DFT results

Task: estimate the r²SCAN result for PbRaSi (Pmn21).
Answer: ΔE_f -0.4 eV per atom